Calculated properties

SG4 predicts that Ca₂Zr₃O₈ (C2/m, No. 12) has a computed band gap E_g of 3.77 eV.
hybrid DFT (HSE06) gives the (10-10) surface of TiCoSn (P63/mmc) (11.4 Å film) a computed band gap E_g of 0.00 eV.